At the scalar-relativistic PBE0 level, the Se + Hf system (two neutral atoms in free space) (lowest electronic state found, relative to the separate atoms) (remark: not checked against measurements; lacks spin-orbit coupling, which matters here) shows a two-body interaction energy at 1.6 Å separation of 10.43 eV, a two-body interaction energy at 1.8 Å separation of 0.348 eV, a two-body interaction energy at 2 Å separation of -3.900 eV and a two-body interaction energy at 2.2 Å separation of -5.253 eV. According to scalar-relativistic LDA, the Mg + Ti system (two neutral atoms in free space) (lowest electronic state found, relative to the separate atoms) (remark: not checked against measurements) has a two-body interaction energy at 0.15 Å separation of 9336.4 eV, a two-body interaction energy at 0.2 Å separation of 5339.8 eV, a two-body interaction energy at 0.25 Å separation of 3347.9 eV, a two-body interaction energy at 0.3 Å separation of 2269.0 eV, a two-body interaction energy at 0.35 Å separation of 1615.7 eV and a two-body interaction energy at 0.4 Å separation of 1134.5 eV. At the scalar-relativistic r2SCAN level, the Be + Cd system (two neutral atoms in free space) (lowest electronic state found, relative to the separate atoms) (remark: not checked against measurements) shows a two-body interaction energy at 1.5 Å separation of 6.118 eV, a two-body interaction energy at 1.6 Å separation of 4.337 eV, a two-body interaction energy at 1.8 Å separation of 2.229 eV, a two-body interaction energy at 2 Å separation of 0.967 eV, a two-body interaction energy at 2.2 Å separation of 0.314 eV and a two-body interaction energy at 2.4 Å separation of 0.006 eV. At the scalar-relativistic MP2 level, the Cl + Sr system (two neutral atoms in free space) (lowest electronic state found, relative to the separate atoms) (remark: not checked against measurements) shows a two-body interaction energy at 0.7 Å separation of 445.1 eV, a two-body interaction energy at 0.8 Å separation of 293.6 eV, a two-body interaction energy at 0.9 Å separation of 196.6 eV, a two-body interaction energy at 1 Å separation of 131.0 eV, a two-body interaction energy at 1.1 Å separation of 87.60 eV and a two-body interaction energy at 1.2 Å separation of 59.81 eV. At the scalar-relativistic MP2 level, the K + Ni system (two neutral atoms in free space) (lowest electronic state found, relative to the separate atoms) (remark: not checked against measurements; far from CCSD(T), as second order isn't enough) shows a two-body interaction energy at 1.3 Å separation of 12.62 eV and a two-body interaction energy at 1.4 Å separation of 6.432 eV. At the scalar-relativistic MP2 level, the Be + F system (two neutral atoms in free space) (lowest electronic state found, relative to the separate atoms) (remark: not checked against measurements) shows a two-body interaction energy at 0.6 Å separation of 69.75 eV, a two-body interaction energy at 0.7 Å separation of 35.71 eV, a two-body interaction energy at 0.8 Å separation of 16.05 eV, a two-body interaction energy at 0.9 Å separation of 5.012 eV, a two-body interaction energy at 1 Å separation of -1.039 eV and a two-body interaction energy at 1.1 Å separation of -4.226 eV. According to scalar-relativistic MP2, an isolated pair of neutral Cr and Cs atoms (lowest electronic state found, relative to the separate atoms) (remark: not checked against measurements) has a two-body interaction energy at 1 Å separation of 171.0 eV, a two-body interaction energy at 1.1 Å separation of 112.0 eV, a two-body interaction energy at 1.2 Å separation of 75.43 eV, a two-body interaction energy at 1.3 Å separation of 50.53 eV, a two-body interaction energy at 1.4 Å separation of 33.60 eV and a two-body interaction energy at 1.6 Å separation of 16.09 eV. According to scalar-relativistic MP2, the N + Ni system (two neutral atoms in free space) (lowest electronic state found, relative to the separate atoms) (remark: not checked against measurements) has a two-body interaction energy at 0.125 Å separation of 9503.7 eV, a two-body interaction energy at 0.15 Å separation of 6877.9 eV, a two-body interaction energy at 0.2 Å separation of 3897.8 eV, a two-body interaction energy at 0.25 Å separation of 2401.9 eV, a two-body interaction energy at 0.3 Å separation of 1588.1 eV and a two-body interaction energy at 0.35 Å separation of 1106.1 eV. At the scalar-relativistic PBE0 level, the C + Ni system (two neutral atoms in free space) (lowest electronic state found, relative to the separate atoms) (remark: not checked against measurements) shows a two-body interaction energy at 1.4 Å separation of -2.333 eV. At the scalar-relativistic PBE0 level, the K + Sr system (two neutral atoms in free space) (lowest electronic state found, relative to the separate atoms) (remark: not checked against measurements) shows a two-body interaction energy at 0.6 Å separation of 769.1 eV, a two-body interaction energy at 0.7 Å separation of 486.0 eV, a two-body interaction energy at 0.8 Å separation of 319.6 eV, a two-body interaction energy at 0.9 Å separation of 212.7 eV, a two-body interaction energy at 1 Å separation of 142.9 eV and a two-body interaction energy at 1.1 Å separation of 99.30 eV. At the scalar-relativistic CCSD(T) level, an isolated pair of neutral Ca and Ag atoms (lowest electronic state found, relative to the separate atoms) (remark: not checked against measurements) shows a two-body interaction energy at 0.3 Å separation of 6514.0 eV, a two-body interaction energy at 0.35 Å separation of 4386.0 eV, a two-body interaction energy at 0.4 Å separation of 3069.6 eV, a two-body interaction energy at 0.45 Å separation of 2220.3 eV, a two-body interaction energy at 0.5 Å separation of 1647.2 eV and a two-body interaction energy at 0.6 Å separation of 959.5 eV. At the scalar-relativistic ωB97M-V level, the Ar + Sb system (two neutral atoms in free space) (lowest electronic state found, relative to the separate atoms) (remark: not checked against measurements) shows a two-body interaction energy at 2 Å separation of 4.544 eV, a two-body interaction energy at 2.2 Å separation of 2.660 eV, a two-body interaction energy at 2.4 Å separation of 1.811 eV, a two-body interaction energy at 2.6 Å separation of 1.169 eV, a two-body interaction energy at 2.8 Å separation of 0.641 eV and a two-body interaction energy at 3 Å separation of 0.340 eV. At the scalar-relativistic r2SCAN level, the Zn + Rh system (two neutral atoms in free space) (lowest electronic state found, relative to the separate atoms) (remark: not checked against measurements) shows a two-body interaction energy at 0.7 Å separation of 599.6 eV, a two-body interaction energy at 0.8 Å separation of 355.4 eV, a two-body interaction energy at 0.9 Å separation of 219.5 eV, a two-body interaction energy at 1 Å separation of 137.7 eV, a two-body interaction energy at 1.1 Å separation of 86.74 eV and a two-body interaction energy at 1.2 Å separation of 54.80 eV. According to scalar-relativistic MP2, the Mg + Kr system (two neutral atoms in free space) (lowest electronic state found, relative to the separate atoms) (remark: not checked against measurements) has a two-body interaction energy at 0.2 Å separation of 8262.7 eV, a two-body interaction energy at 0.25 Å separation of 5182.0 eV, a two-body interaction energy at 0.3 Å separation of 3389.5 eV, a two-body interaction energy at 0.35 Å separation of 2306.6 eV, a two-body interaction energy at 0.4 Å separation of 1634.0 eV and a two-body interaction energy at 0.45 Å separation of 1201.0 eV. According to scalar-relativistic PBE0, the Nb + Hg system (two neutral atoms in free space) (lowest electronic state found, relative to the separate atoms) (remark: not checked against measurements) has a two-body interaction energy at 2.4 Å separation of 0.357 eV, a two-body interaction energy at 2.6 Å separation of -0.157 eV and a two-body interaction energy at 2.8 Å separation of -0.329 eV. According to scalar-relativistic ωB97M-V, an isolated pair of neutral Cl and Ge atoms (lowest electronic state found, relative to the separate atoms) (remark: not checked against measurements) has a two-body interaction energy at 0.2 Å separation of 10199.1 eV, a two-body interaction energy at 0.25 Å separation of 6290.9 eV, a two-body interaction energy at 0.3 Å separation of 4059.1 eV, a two-body interaction energy at 0.35 Å separation of 2751.4 eV, a two-body interaction energy at 0.4 Å separation of 1951.6 eV and a two-body interaction energy at 0.45 Å separation of 1436.3 eV. According to scalar-relativistic ωB97M-V, the Ar + Y system (two neutral atoms in free space) (lowest electronic state found, relative to the separate atoms) (remark: not checked against measurements) has a two-body interaction energy at 2 Å separation of 3.949 eV, a two-body interaction energy at 2.2 Å separation of 1.959 eV, a two-body interaction energy at 2.4 Å separation of 0.988 eV, a two-body interaction energy at 2.6 Å separation of 0.534 eV, a two-body interaction energy at 2.8 Å separation of 0.315 eV and a two-body interaction energy at 3 Å separation of 0.197 eV. At the scalar-relativistic LDA level, the Ag + La system (two neutral atoms in free space) (lowest electronic state found, relative to the separate atoms) (remark: not checked against measurements) shows a two-body interaction energy at 0.8 Å separation of 697.9 eV, a two-body interaction energy at 0.9 Å separation of 433.1 eV, a two-body interaction energy at 1 Å separation of 266.9 eV, a two-body interaction energy at 1.1 Å separation of 165.4 eV, a two-body interaction energy at 1.2 Å separation of 103.9 eV and a two-body interaction energy at 1.3 Å separation of 66.00 eV. At the scalar-relativistic LDA level, the Br + Os system (two neutral atoms in free space) (lowest electronic state found, relative to the separate atoms) (remark: not checked against measurements; lacks spin-orbit coupling, which matters here) shows a two-body interaction energy at 1.8 Å separation of -0.080 eV, a two-body interaction energy at 2 Å separation of -3.269 eV and a two-body interaction energy at 2.2 Å separation of -4.024 eV. According to scalar-relativistic Hartree-Fock, the Ca + Zr system (two neutral atoms in free space) (lowest electronic state found, relative to the separate atoms) (remark: not checked against measurements) has a two-body interaction energy at 0.25 Å separation of 8567.4 eV, a two-body interaction energy at 0.3 Å separation of 5654.8 eV, a two-body interaction energy at 0.35 Å separation of 3945.8 eV, a two-body interaction energy at 0.4 Å separation of 2724.1 eV, a two-body interaction energy at 0.45 Å separation of 1939.9 eV and a two-body interaction energy at 0.5 Å separation of 1429.5 eV. According to scalar-relativistic MP2, the H + Te system (two neutral atoms in free space) (lowest electronic state found, relative to the separate atoms) (remark: not checked against measurements) has a two-body interaction energy at 0.05 Å separation of 9689.3 eV, a two-body interaction energy at 0.07 Å separation of 6046.8 eV, a two-body interaction energy at 0.1 Å separation of 3509.1 eV, a two-body interaction energy at 0.125 Å separation of 2426.9 eV, a two-body interaction energy at 0.15 Å separation of 1772.1 eV and a two-body interaction energy at 0.2 Å separation of 1058.7 eV. At the scalar-relativistic Hartree-Fock level, an isolated pair of neutral B and Al atoms (lowest electronic state found, relative to the separate atoms) (remark: not checked against measurements) shows a two-body interaction energy at 0.7 Å separation of 77.32 eV, a two-body interaction energy at 0.8 Å separation of 51.53 eV, a two-body interaction energy at 0.9 Å separation of 35.93 eV, a two-body interaction energy at 1 Å separation of 25.55 eV, a two-body interaction energy at 1.1 Å separation of 18.07 eV and a two-body interaction energy at 1.2 Å separation of 12.50 eV. At the scalar-relativistic r2SCAN level, the Kr + Ag system (two neutral atoms in free space) (lowest electronic state found, relative to the separate atoms) (remark: not checked against measurements) shows a two-body interaction energy at 2.2 Å separation of 1.339 eV, a two-body interaction energy at 2.4 Å separation of 0.595 eV, a two-body interaction energy at 2.6 Å separation of 0.255 eV, a two-body interaction energy at 2.8 Å separation of 0.098 eV and a two-body interaction energy at 3 Å separation of 0.025 eV. At the scalar-relativistic ωB97M-V level, the Ag + In system (two neutral atoms in free space) (lowest electronic state found, relative to the separate atoms) (remark: not checked against measurements) shows a two-body interaction energy at 2.4 Å separation of -1.407 eV. According to scalar-relativistic r2SCAN, the Ni + Pd system (two neutral atoms in free space) (lowest electronic state found, relative to the separate atoms) (remark: not checked against measurements) has a two-body interaction energy at 0.3 Å separation of 8174.6 eV, a two-body interaction energy at 0.35 Å separation of 5491.0 eV, a two-body interaction energy at 0.4 Å separation of 3806.8 eV, a two-body interaction energy at 0.45 Å separation of 2729.6 eV, a two-body interaction energy at 0.5 Å separation of 2000.4 eV and a two-body interaction energy at 0.6 Å separation of 1044.6 eV. According to scalar-relativistic CCSD(T), the Ba + Pb system (two neutral atoms in free space) (lowest electronic state found, relative to the separate atoms) (remark: not checked against measurements; less sure, as one determinant describes the pair poorly) has a two-body interaction energy at 0.7 Å separation of 1591.0 eV. At the scalar-relativistic ωB97M-V level, the P + Br system (two neutral atoms in free space) (lowest electronic state found, relative to the separate atoms) (remark: not checked against measurements) shows a two-body interaction energy at 1.1 Å separation of 66.36 eV, a two-body interaction energy at 1.2 Å separation of 42.89 eV, a two-body interaction energy at 1.3 Å separation of 26.72 eV, a two-body interaction energy at 1.4 Å separation of 15.83 eV, a two-body interaction energy at 1.5 Å separation of 8.614 eV and a two-body interaction energy at 1.6 Å separation of 3.921 eV. According to scalar-relativistic LDA, the Sr + Bi system (two neutral atoms in free space) (lowest electronic state found, relative to the separate atoms) (remark: not checked against measurements; lacks spin-orbit coupling, which matters here) has a two-body interaction energy at 1.8 Å separation of 13.66 eV, a two-body interaction energy at 2 Å separation of 5.863 eV, a two-body interaction energy at 2.2 Å separation of 1.915 eV, a two-body interaction energy at 2.4 Å separation of 0.034 eV, a two-body interaction energy at 2.6 Å separation of -1.035 eV and a two-body interaction energy at 2.8 Å separation of -1.534 eV. According to scalar-relativistic PBE0, the Sr + Cd system (two neutral atoms in free space) (lowest electronic state found, relative to the separate atoms) (remark: not checked against measurements) has a two-body interaction energy at 3.5 Å separation of -0.042 eV. According to scalar-relativistic Hartree-Fock, the Si + Sn system (two neutral atoms in free space) (lowest electronic state found, relative to the separate atoms) (remark: not checked against measurements) has a two-body interaction energy at 0.25 Å separation of 7550.7 eV, a two-body interaction energy at 0.3 Å separation of 5032.2 eV, a two-body interaction energy at 0.35 Å separation of 3502.0 eV, a two-body interaction energy at 0.4 Å separation of 2467.2 eV, a two-body interaction energy at 0.5 Å separation of 1316.3 eV and a two-body interaction energy at 0.6 Å separation of 773.4 eV. According to scalar-relativistic ωB97M-V, the V + Co system (two neutral atoms in free space) (lowest electronic state found, relative to the separate atoms) (remark: not checked against measurements) has a two-body interaction energy at 0.2 Å separation of 11397.0 eV, a two-body interaction energy at 0.25 Å separation of 6922.0 eV, a two-body interaction energy at 0.3 Å separation of 4431.7 eV, a two-body interaction energy at 0.35 Å separation of 2992.0 eV, a two-body interaction energy at 0.4 Å separation of 2115.7 eV and a two-body interaction energy at 0.45 Å separation of 1535.4 eV. At the scalar-relativistic LDA level, an isolated pair of neutral Zn and Kr atoms (lowest electronic state found, relative to the separate atoms) (remark: not checked against measurements) shows a two-body interaction energy at 2 Å separation of 2.584 eV, a two-body interaction energy at 2.2 Å separation of 1.336 eV, a two-body interaction energy at 2.4 Å separation of 0.675 eV, a two-body interaction energy at 2.6 Å separation of 0.315 eV, a two-body interaction energy at 2.8 Å separation of 0.120 eV and a two-body interaction energy at 3 Å separation of 0.018 eV.